Relaxed structures from a DFT study of Cu on Si's site at the C core of the 90° Shockley partial in SiC (F-43m)

They can include metastable forms and reference structures, such as a clean host or a free molecule. Learned potentials proposed many of the starting structures, and made any amorphous part.

The defect in the dipole's cell (C288CuSi287, charge -2, net moment 1 μB), relaxed in r2SCAN:
576
Lattice="15.0888 -15.1411 0.0158 16.9147 15.1411 -0.0209 0 0 12.3218" pbc="T T T"
Si 17.45 -12.285 0.012
C 12.044 -10.424 0.01
Si 13.823 -9.787 0.009
C 8.44 -7.877 0.017
C 13.82 -7.887 0.006
Si 15.605 -7.257 0.005
C 15.648 -5.365 0.004
C 20.938 -5.373 0.004
Si 22.717 -4.764 0.02
Si 6.6 -4.692 0.012
C 22.783 -2.879 0.022
C 27.861 -2.95 0.023
C 6.525 -2.799 0.007
Si 2.872 -2.193 0.013
Si 14.038 -2.2 0
C 2.614 -0.306 0.034
C 14.294 -0.316 0.001
Si 0.803 0.319 0.006
Si 6.048 0.363 0.017
C 27.238 2.136 0.004
C 16.276 2.209 -0.004
Si 23.536 2.763 0.039
Si 29.01 2.808 -0.007
Si 12.823 2.895 -0.002
C 18.152 4.734 -0.001
C 23.529 4.713 0.04
C 12.867 4.759 0.004
Si 25.34 5.323 0
Si 14.63 5.373 0.001
Si 19.951 5.356 0.002
C 9.34 7.239 -0.004
C 14.638 7.247 0.006
C 19.966 7.257 0.002
Si 11.106 7.85 0.017
Si 16.401 7.886 0
Si 21.755 7.894 0.008
C 11.086 9.704 0.045
C 16.365 9.771 -0.002
C 21.73 9.797 -0.003
Si 12.833 10.342 0.012
Si 18.127 10.41 -0.006
C 18.032 12.298 -0.012
Si 14.468 12.907 -0.011
Si 10.913 0.499 0.137
Si 24.572 -2.261 0.181
C 25.154 -0.517 0.775
Si 8.812 0.505 1.165
C 9.411 -2.73 1.448
C 26.644 -0.525 1.394
C 13.043 -12.94 1.548
C 14.733 -10.408 1.549
C 20.029 -10.365 1.53
Si 11.12 -9.812 1.55
Si 16.5 -9.772 1.547
C 11.128 -7.887 1.547
C 16.491 -7.885 1.545
C 21.777 -7.88 1.536
Si 12.926 -7.258 1.547
Si 23.548 -7.288 1.548
Si 18.263 -7.247 1.542
C 12.968 -5.353 1.547
C 18.298 -5.367 1.542
C 7.55 -5.291 1.548
Si 9.368 -4.661 1.508
Si 14.775 -4.731 1.544
Si 20.076 -4.745 1.542
C 20.162 -2.864 1.535
C 14.883 -2.838 1.545
Si 21.946 -2.257 1.545
Si 11.34 -2.153 1.525
Si 16.705 -2.204 1.535
C 22.195 -0.372 1.481
C 16.94 -0.319 1.522
Si 18.773 0.312 1.489
Si 30.164 0.303 1.513
C 3.257 2.231 1.534
C 13.646 2.216 1.539
C 18.956 2.202 1.525
C 8.446 2.319 1.465
Si 26.252 2.711 1.545
Si 15.425 2.847 1.537
Si 20.795 2.805 1.527
Si 4.978 2.906 1.516
Si 10.198 2.946 1.523
C 15.495 4.732 1.541
C 20.841 4.716 1.542
C 26.238 4.665 1.539
C 10.218 4.793 1.537
Si 6.695 5.406 1.506
Si 11.989 5.378 1.543
Si 17.275 5.367 1.539
C 17.291 7.258 1.541
Si 13.751 7.865 1.55
Si 19.071 7.892 1.54
C 19.042 9.789 1.537
Si 15.464 10.392 1.54
Si 20.82 10.435 1.536
C 15.377 12.274 1.531
Si 17.108 12.93 1.527
C 16.89 14.82 1.524
Si 14.801 -12.301 1.551
Si 7.543 -7.229 1.558
C 23.548 -5.445 1.558
Si 25.303 -4.842 1.625
C 3.825 -2.809 1.557
Si 26.992 -2.356 1.578
Si 5.609 -2.141 1.569
C 5.336 -0.254 1.614
C 11.756 -0.3 1.588
Si 3.477 0.345 1.565
Si 13.501 0.326 1.556
Si 22.65 5.342 1.567
C 11.99 7.236 1.556
C 22.661 7.269 1.554
C 13.721 9.733 1.555
C 25.287 -3.018 1.721
C 24.373 2.132 1.655
Si 23.953 0.241 1.88
C 9.091 -0.275 2.893
Si 8.601 -2.103 3.021
C 19.552 -0.332 3.049
C 29.297 -0.344 3.029
Si 27.422 0.246 2.978
Si 21.356 0.272 3.008
Si 7.575 2.949 3.014
C 7.578 4.802 3.041
C 15.711 -12.927 3.091
Si 17.458 -12.286 3.093
C 12.046 -10.424 3.089
C 17.393 -10.401 3.087
Si 13.827 -9.786 3.087
Si 19.147 -9.758 3.08
C 8.44 -7.88 3.096
C 13.822 -7.888 3.086
C 19.133 -7.886 3.082
Si 15.607 -7.257 3.084
Si 20.898 -7.268 3.078
Si 10.234 -7.233 3.083
C 15.648 -5.367 3.083
C 20.909 -5.412 3.083
C 10.257 -5.301 3.071
Si 22.678 -4.835 3.089
Si 12.082 -4.706 3.086
Si 17.437 -4.733 3.08
Si 6.652 -4.634 3.094
C 22.685 -3.01 3.086
C 27.869 -2.928 3.124
C 12.166 -2.806 3.095
C 17.541 -2.847 3.077
C 6.647 -2.664 3.092
Si 2.866 -2.195 3.091
Si 14.028 -2.193 3.088
Si 19.337 -2.219 3.072
C 2.624 -0.304 3.09
C 14.296 -0.31 3.108
Si 0.819 0.322 3.074
Si 10.864 0.346 3.09
Si 16.106 0.321 3.08
C 11.013 2.235 3.059
C 16.282 2.209 3.075
C 21.654 2.164 3.092
C 27.24 2.156 3.068
C 5.82 2.354 3.068
Si 18.086 2.84 3.068
Si 29.021 2.811 3.062
Si 12.789 2.851 3.074
C 12.846 4.73 3.082
C 18.156 4.736 3.076
C 23.539 4.695 3.13
Si 25.348 5.325 3.084
Si 9.342 5.4 3.072
Si 14.62 5.357 3.081
Si 19.955 5.36 3.079
C 14.632 7.235 3.087
C 9.339 7.25 3.081
C 19.975 7.269 3.08
Si 11.11 7.843 3.104
Si 16.397 7.88 3.081
Si 21.769 7.914 3.086
C 11.098 9.687 3.134
C 16.363 9.766 3.08
C 21.761 9.839 3.077
Si 12.835 10.345 3.103
Si 18.124 10.407 3.076
C 18.029 12.296 3.068
Si 14.473 12.91 3.066
Si 6.012 0.503 3.215
Si 23.532 2.765 3.18
Si 24.37 -2.329 3.255
C 23.826 -0.502 3.76
Si 8.105 0.512 4.249
C 22.291 -0.495 4.411
C 8.436 2.321 4.549
C 13.035 -12.941 4.627
Si 14.801 -12.303 4.63
C 14.731 -10.41 4.63
C 20.028 -10.362 4.63
Si 11.144 -9.786 4.63
Si 16.499 -9.775 4.627
C 11.139 -7.873 4.623
C 16.488 -7.888 4.626
C 21.778 -7.879 4.62
Si 12.933 -7.251 4.625
Si 18.259 -7.253 4.622
Si 23.549 -7.279 4.636
Si 7.542 -7.231 4.637
C 12.973 -5.353 4.621
C 18.29 -5.375 4.622
C 23.548 -5.427 4.643
C 7.549 -5.296 4.633
Si 20.066 -4.762 4.621
Si 9.365 -4.664 4.623
Si 14.777 -4.731 4.623
C 20.14 -2.891 4.618
C 3.808 -2.826 4.625
C 14.888 -2.843 4.622
C 9.403 -2.733 4.619
Si 21.915 -2.322 4.61
Si 26.966 -2.277 4.639
Si 16.704 -2.205 4.617
Si 5.575 -2.142 4.629
C 26.741 -0.386 4.562
C 16.936 -0.32 4.614
Si 3.417 0.337 4.648
Si 13.438 0.337 4.645
Si 18.741 0.316 4.593
Si 30.155 0.304 4.579
C 3.251 2.231 4.623
C 13.634 2.218 4.619
C 18.943 2.207 4.611
Si 15.422 2.842 4.614
Si 20.774 2.823 4.614
Si 26.336 2.801 4.638
Si 4.975 2.912 4.62
Si 10.193 2.901 4.597
C 15.492 4.728 4.62
C 20.834 4.727 4.623
C 26.276 4.712 4.622
C 10.214 4.765 4.608
Si 22.644 5.348 4.646
Si 6.697 5.404 4.593
Si 11.985 5.366 4.626
Si 17.274 5.363 4.617
C 11.99 7.227 4.639
C 17.29 7.254 4.62
C 22.66 7.27 4.63
Si 13.751 7.859 4.63
Si 19.069 7.888 4.619
C 13.725 9.727 4.635
C 19.038 9.782 4.615
Si 15.466 10.392 4.62
Si 20.814 10.428 4.615
C 15.38 12.279 4.611
Si 17.113 12.931 4.607
C 16.896 14.823 4.591
Si 25.306 -4.822 4.682
C 25.282 -2.973 4.738
Si 11.297 -2.155 4.65
C 5.163 -0.279 4.682
C 11.575 -0.271 4.693
C 24.554 2.15 4.741
Si 24.99 0.258 4.965
C 7.825 -0.282 5.96
Si 21.497 0.265 6.036
Si 19.342 -2.217 6.15
Si 8.32 -2.136 6.093
C 19.618 -0.334 6.094
C 29.364 -0.344 6.133
Si 16.095 0.32 6.148
Si 27.561 0.256 6.099
C 21.679 2.167 6.129
C 5.872 2.259 6.145
Si 7.585 2.936 6.101
C 7.577 4.791 6.127
Si 9.344 5.388 6.147
C 18.036 12.298 6.15
Si 14.473 12.904 6.149
C 15.705 -12.926 6.174
Si 17.452 -12.284 6.174
C 12.049 -10.417 6.173
C 17.392 -10.397 6.169
Si 13.829 -9.782 6.172
Si 19.145 -9.741 6.163
C 8.441 -7.878 6.178
C 13.822 -7.885 6.168
C 19.137 -7.868 6.163
Si 15.606 -7.256 6.167
Si 10.239 -7.243 6.165
Si 20.908 -7.25 6.161
C 15.646 -5.365 6.165
C 20.931 -5.379 6.165
C 10.272 -5.327 6.151
Si 22.706 -4.779 6.182
Si 6.6 -4.691 6.172
Si 12.091 -4.717 6.162
Si 17.435 -4.733 6.163
C 22.758 -2.899 6.182
C 27.853 -2.926 6.173
C 6.525 -2.799 6.168
C 12.196 -2.825 6.16
C 17.54 -2.846 6.159
Si 2.875 -2.193 6.175
Si 14.037 -2.2 6.162
C 2.618 -0.306 6.196
C 14.293 -0.317 6.162
Si 0.81 0.321 6.17
Si 6.049 0.364 6.178
C 16.274 2.208 6.155
C 27.262 2.155 6.172
C 11.069 2.344 6.152
Si 18.078 2.842 6.151
Si 23.54 2.764 6.223
Si 29.034 2.823 6.16
Si 12.824 2.894 6.159
C 18.15 4.734 6.158
C 23.541 4.696 6.184
C 12.867 4.758 6.166
Si 25.347 5.328 6.167
Si 14.631 5.371 6.163
Si 19.948 5.358 6.162
C 9.341 7.24 6.157
C 14.64 7.244 6.167
C 19.965 7.259 6.162
Si 11.106 7.851 6.18
Si 16.402 7.884 6.161
Si 21.754 7.897 6.166
C 11.085 9.71 6.207
C 16.368 9.769 6.16
C 21.729 9.799 6.157
Si 12.832 10.35 6.169
Si 18.129 10.409 6.156
Si 24.53 -2.317 6.333
Si 10.914 0.498 6.298
C 25.056 -0.496 6.768
Si 8.813 0.505 7.326
C 26.588 -0.503 7.489
C 9.411 -2.73 7.609
C 22.151 -0.371 7.619
C 8.447 2.319 7.626
C 13.044 -12.94 7.714
Si 14.802 -12.3 7.715
C 14.733 -10.408 7.711
C 20.029 -10.366 7.691
Si 11.121 -9.812 7.716
Si 16.5 -9.773 7.709
C 11.128 -7.888 7.709
C 16.49 -7.885 7.706
C 21.776 -7.881 7.697
Si 12.926 -7.258 7.71
Si 23.548 -7.289 7.71
Si 7.543 -7.228 7.72
Si 18.261 -7.249 7.704
C 12.967 -5.354 7.708
C 18.295 -5.368 7.703
C 23.546 -5.446 7.718
C 7.55 -5.291 7.708
Si 9.368 -4.66 7.67
Si 14.774 -4.731 7.707
Si 20.073 -4.747 7.705
C 20.155 -2.866 7.697
C 3.826 -2.809 7.718
C 14.881 -2.839 7.707
Si 21.935 -2.258 7.714
Si 26.97 -2.338 7.723
Si 11.34 -2.153 7.687
Si 16.702 -2.205 7.699
Si 5.61 -2.141 7.73
C 11.756 -0.3 7.749
C 16.933 -0.32 7.685
Si 3.478 0.345 7.727
Si 13.502 0.325 7.718
Si 18.762 0.313 7.656
Si 30.168 0.305 7.681
C 3.258 2.231 7.696
C 13.646 2.216 7.7
C 18.952 2.203 7.682
Si 26.25 2.714 7.723
Si 15.426 2.845 7.699
Si 20.79 2.809 7.688
Si 4.979 2.906 7.678
Si 10.199 2.946 7.684
C 15.495 4.731 7.702
C 20.84 4.719 7.697
C 26.238 4.665 7.702
C 10.218 4.793 7.698
Si 22.648 5.345 7.722
Si 6.695 5.405 7.668
Si 11.989 5.378 7.704
Si 17.276 5.366 7.7
C 11.99 7.238 7.717
C 17.292 7.257 7.702
C 22.662 7.27 7.704
Si 13.751 7.865 7.707
Si 19.072 7.892 7.701
C 13.721 9.734 7.708
C 19.042 9.789 7.699
Si 15.464 10.391 7.699
Si 20.82 10.435 7.697
C 15.377 12.274 7.687
Si 17.109 12.929 7.687
C 16.891 14.82 7.681
Si 25.297 -4.834 7.787
C 5.336 -0.254 7.775
C 24.365 2.127 7.804
C 25.271 -2.999 7.872
Si 23.909 0.246 8.02
C 9.091 -0.275 9.054
C 17.392 -10.402 9.248
Si 19.146 -9.758 9.242
C 13.82 -7.891 9.247
C 19.132 -7.887 9.243
Si 15.605 -7.259 9.246
Si 20.898 -7.268 9.24
Si 10.233 -7.234 9.247
C 15.648 -5.368 9.245
C 20.91 -5.413 9.243
C 10.258 -5.301 9.232
Si 12.082 -4.706 9.248
Si 17.436 -4.733 9.243
C 22.695 -3.012 9.246
C 17.541 -2.848 9.239
Si 19.338 -2.217 9.237
Si 8.601 -2.103 9.182
C 19.549 -0.33 9.211
C 29.285 -0.346 9.171
Si 27.362 0.23 9.167
Si 0.815 0.321 9.236
Si 16.108 0.321 9.245
Si 21.354 0.278 9.163
C 27.217 2.139 9.236
C 11.013 2.236 9.22
C 16.283 2.209 9.236
C 21.642 2.17 9.242
C 5.82 2.353 9.23
Si 18.087 2.839 9.231
Si 29.002 2.799 9.23
Si 7.576 2.949 9.175
Si 12.79 2.851 9.235
C 12.846 4.73 9.243
C 18.157 4.735 9.237
C 7.578 4.802 9.202
Si 9.342 5.401 9.234
Si 14.62 5.358 9.242
Si 19.957 5.36 9.241
C 14.631 7.237 9.246
C 9.338 7.251 9.243
C 19.976 7.269 9.24
Si 16.397 7.88 9.242
Si 21.771 7.912 9.245
C 16.363 9.766 9.24
C 21.762 9.837 9.237
Si 18.124 10.407 9.237
C 18.027 12.295 9.229
Si 14.463 12.912 9.22
C 15.71 -12.928 9.253
Si 17.457 -12.287 9.255
C 12.04 -10.432 9.252
Si 13.821 -9.791 9.25
C 8.44 -7.878 9.257
Si 22.68 -4.833 9.252
Si 6.652 -4.634 9.255
C 27.863 -2.937 9.256
C 12.166 -2.806 9.256
C 6.647 -2.664 9.253
Si 2.865 -2.196 9.252
Si 14.028 -2.193 9.251
C 2.623 -0.305 9.25
C 14.297 -0.311 9.271
Si 10.864 0.346 9.251
Si 23.52 2.787 9.347
C 23.526 4.717 9.27
Si 25.342 5.324 9.252
Si 11.108 7.848 9.263
C 11.093 9.693 9.291
Si 12.833 10.345 9.252
Si 24.382 -2.299 9.428
Si 6.012 0.503 9.377
C 23.85 -0.481 9.774
Si 8.104 0.512 10.411
C 22.341 -0.489 10.532
C 26.802 -0.488 10.723
Si 30.131 0.295 10.741
C 8.436 2.321 10.71
C 16.886 14.822 10.749
C 13.026 -12.947 10.787
Si 14.791 -12.308 10.791
C 14.728 -10.414 10.791
C 20.027 -10.362 10.791
Si 11.129 -9.796 10.792
Si 16.496 -9.776 10.789
C 11.137 -7.876 10.784
C 16.488 -7.888 10.787
C 21.778 -7.878 10.781
Si 12.93 -7.254 10.786
Si 18.259 -7.252 10.783
Si 23.549 -7.277 10.798
Si 7.542 -7.23 10.798
C 12.973 -5.354 10.783
C 18.294 -5.373 10.783
C 23.548 -5.428 10.805
C 7.549 -5.295 10.794
Si 20.072 -4.756 10.782
Si 25.303 -4.814 10.846
Si 9.365 -4.663 10.784
Si 14.777 -4.732 10.784
C 20.153 -2.885 10.778
C 3.807 -2.828 10.786
C 14.889 -2.843 10.783
C 9.403 -2.732 10.78
Si 21.936 -2.31 10.764
Si 26.986 -2.298 10.798
Si 11.297 -2.155 10.811
Si 16.706 -2.204 10.78
Si 5.574 -2.142 10.79
C 5.162 -0.28 10.843
C 16.942 -0.32 10.78
Si 3.415 0.336 10.809
Si 13.438 0.337 10.807
Si 18.753 0.316 10.76
C 3.251 2.23 10.784
C 13.634 2.218 10.78
C 18.944 2.207 10.774
Si 26.255 2.75 10.799
Si 15.423 2.843 10.776
Si 20.776 2.821 10.775
Si 4.974 2.912 10.781
Si 10.193 2.901 10.758
C 15.493 4.73 10.781
C 20.835 4.726 10.785
C 26.268 4.702 10.782
C 10.214 4.765 10.769
Si 22.646 5.349 10.809
Si 6.697 5.404 10.754
Si 11.984 5.367 10.785
Si 17.276 5.363 10.778
C 11.989 7.228 10.798
C 17.29 7.254 10.781
C 22.66 7.273 10.791
Si 13.75 7.861 10.788
Si 19.07 7.887 10.781
C 13.721 9.728 10.79
C 19.038 9.782 10.776
Si 15.461 10.394 10.779
Si 20.814 10.425 10.776
C 15.373 12.279 10.768
Si 17.106 12.931 10.766
C 25.287 -2.971 10.902
C 11.575 -0.27 10.854
C 24.457 2.254 10.868
Cu 24.941 0.274 11.193
C 7.824 -0.282 12.121
Si 27.502 0.223 12.243
Si 21.557 0.27 12.191
C 15.703 -12.928 12.333
C 17.392 -10.397 12.329
Si 19.145 -9.739 12.323
C 19.139 -7.866 12.324
Si 10.237 -7.244 12.324
Si 20.91 -7.245 12.321
C 10.272 -5.327 12.312
Si 12.091 -4.717 12.322
Si 17.438 -4.732 12.323
C 12.197 -2.824 12.321
C 17.547 -2.844 12.319
Si 19.353 -2.214 12.308
Si 8.32 -2.136 12.254
C 19.649 -0.335 12.256
C 29.357 -0.346 12.301
Si 16.097 0.321 12.31
C 21.676 2.167 12.296
C 5.871 2.258 12.306
C 11.069 2.344 12.313
Si 18.081 2.842 12.313
Si 7.585 2.936 12.262
C 7.577 4.79 12.288
Si 9.343 5.388 12.308
